| Formula | Space group | System | Theory | Remark | Result |
|---|---|---|---|---|---|
| Ca2P2S6 | P21/c | holes | r2SCAN + SOC | - | Seebeck coefficient at 300 K and a carrier concentration of 1e+18 cm⁻³ 700 μV/K; Seebeck coefficient at 300 K and a carrier concentration of 1e+19 cm⁻³ 502 μV/K; Seebeck coefficient at 300 K and a carrier concentration of 1e+20 cm⁻³ 305 μV/K; Seebeck coefficient at 300 K and a carrier concentration of 1e+21 cm⁻³ 122 μV/K |
| Ba<sub>4</sub>RhSbO<sub>8</sub> | Cmmm | p-type transport | r2SCAN + SOC | The undoped crystal's own electrons and holes change the coefficient by 10 μV/K or more up to 10¹⁹ per cm³ at 600 K and up to 10²⁰ at 900 K, and the second set's often at heavier doping and lower temperature too. Those values, of which some even have their sign reversed, hang on the gap, and on giving electrons and holes the same relaxation time. r2SCAN usually makes a gap too narrow. HSE06 gives these bands a gap of 1.84 eV | Seebeck coefficient at 300 K and a carrier concentration of 1e+18 cm⁻³ 638 μV/K; Seebeck coefficient at 300 K and a carrier concentration of 1e+19 cm⁻³ 442 μV/K; Seebeck coefficient at 300 K and a carrier concentration of 1e+20 cm⁻³ 252 μV/K; Seebeck coefficient at 300 K and a carrier concentration of 1e+21 cm⁻³ 107 μV/K |
| zircon-type ZrSiO<sub>4</sub> | - | p-type transport | r2SCAN + SOC | - | Seebeck coefficient at 300 K and a carrier concentration of 1e+18 cm⁻³ 640 μV/K; Seebeck coefficient at 300 K and a carrier concentration of 1e+19 cm⁻³ 442 μV/K; Seebeck coefficient at 300 K and a carrier concentration of 1e+20 cm⁻³ 248 μV/K; Seebeck coefficient at 300 K and a carrier concentration of 1e+21 cm⁻³ 95 μV/K |
| Hg<sub>2</sub>CdTe<sub>2</sub>Se | Cmc2<sub>1</sub> | p-type transport | r2SCAN + SOC | The undoped crystal's own electrons and holes change the coefficient by 10 μV/K or more up to 10¹⁹ per cm³ at 300 K, up to 10²⁰ at 600 K and up to 10²⁰ at 900 K, and the second set's often at heavier doping and lower temperature too. Those values, of which some even have their sign reversed, hang on the gap, and on giving electrons and holes the same relaxation time. r2SCAN can close a real gap. HSE06 gives these bands a gap of 0.25 eV | Seebeck coefficient at 300 K and a carrier concentration of 1e+18 cm⁻³ -43 μV/K; Seebeck coefficient at 300 K and a carrier concentration of 1e+19 cm⁻³ 172 μV/K; Seebeck coefficient at 300 K and a carrier concentration of 1e+20 cm⁻³ 112 μV/K; Seebeck coefficient at 300 K and a carrier concentration of 1e+21 cm⁻³ 31 μV/K |
| BaLaAgTeS<sub>2</sub> | Cmcm | free carriers (electrons) | r2SCAN + SOC | - | Seebeck coefficient at 300 K and a carrier concentration of 1e+18 cm⁻³ -513 μV/K; Seebeck coefficient at 300 K and a carrier concentration of 1e+19 cm⁻³ -316 μV/K; Seebeck coefficient at 300 K and a carrier concentration of 1e+20 cm⁻³ -133 μV/K; Seebeck coefficient at 300 K and a carrier concentration of 1e+21 cm⁻³ -29 μV/K |
| PtGeSeS2 | C2/m | electrons | HSE06 + SOC | - | Seebeck coefficient at 300 K and a carrier concentration of 1e+18 cm⁻³ -376 μV/K; Seebeck coefficient at 300 K and a carrier concentration of 1e+19 cm⁻³ -188 μV/K; Seebeck coefficient at 300 K and a carrier concentration of 1e+20 cm⁻³ -58 μV/K |
| KC<sub>3</sub>O<sub>4</sub>N<sub>3</sub> | C2/m | p-type transport | HSE06 + SOC | - | Seebeck coefficient at 300 K and a carrier concentration of 1e+18 cm⁻³ 514 μV/K; Seebeck coefficient at 300 K and a carrier concentration of 1e+19 cm⁻³ 318 μV/K; Seebeck coefficient at 300 K and a carrier concentration of 1e+20 cm⁻³ 140 μV/K; Seebeck coefficient at 300 K and a carrier concentration of 1e+21 cm⁻³ 37 μV/K |
| SrTiSiO<sub>5</sub> | C2/c | p-type transport | HSE06 + SOC | - | Seebeck coefficient at 300 K and a carrier concentration of 1e+18 cm⁻³ 701 μV/K; Seebeck coefficient at 300 K and a carrier concentration of 1e+19 cm⁻³ 503 μV/K; Seebeck coefficient at 300 K and a carrier concentration of 1e+20 cm⁻³ 310 μV/K; Seebeck coefficient at 300 K and a carrier concentration of 1e+21 cm⁻³ 143 μV/K |
| Zn<sub>3</sub>BeO<sub>4</sub> | Pmn2<sub>1</sub> | p-type transport | HSE06 + SOC | - | Seebeck coefficient at 300 K and a carrier concentration of 1e+18 cm⁻³ 581 μV/K; Seebeck coefficient at 300 K and a carrier concentration of 1e+19 cm⁻³ 385 μV/K; Seebeck coefficient at 300 K and a carrier concentration of 1e+20 cm⁻³ 207 μV/K; Seebeck coefficient at 300 K and a carrier concentration of 1e+21 cm⁻³ 100 μV/K |
| CaLaGaO<sub>4</sub> | Pnma | free carriers (electrons) | HSE06 + SOC | - | Seebeck coefficient at 300 K and a carrier concentration of 1e+18 cm⁻³ -396 μV/K; Seebeck coefficient at 300 K and a carrier concentration of 1e+19 cm⁻³ -205 μV/K; Seebeck coefficient at 300 K and a carrier concentration of 1e+20 cm⁻³ -63 μV/K |
| Cd3ZnS4 | P-43m | holes | HSE06 + SOC | - | Seebeck coefficient at 300 K and a carrier concentration of 1e+18 cm⁻³ 587 μV/K; Seebeck coefficient at 300 K and a carrier concentration of 1e+19 cm⁻³ 391 μV/K; Seebeck coefficient at 300 K and a carrier concentration of 1e+20 cm⁻³ 209 μV/K; Seebeck coefficient at 300 K and a carrier concentration of 1e+21 cm⁻³ 74 μV/K |
| HfGe<sub>2</sub>F<sub>8</sub> | C2/m | free carriers (electrons) | r2SCAN + SOC | - | Seebeck coefficient at 300 K and a carrier concentration of 1e+18 cm⁻³ -649 μV/K; Seebeck coefficient at 300 K and a carrier concentration of 1e+19 cm⁻³ -451 μV/K; Seebeck coefficient at 300 K and a carrier concentration of 1e+20 cm⁻³ -256 μV/K; Seebeck coefficient at 300 K and a carrier concentration of 1e+21 cm⁻³ -78 μV/K |